{"compound": "Ag4Br3F2", "space_group": "C2/c", "method": "r²SCAN", "formation energy [eV/atom]": -0.72}
{"compound": "SrHfS3", "space_group": "P21/m", "method": "r²SCAN", "hole mass (at 5° from [101]) [m_e]": 0.87, "hole mass (at 2° from [10−1]) [m_e]": 1.4, "hole mass (along b) [m_e]": 1.9}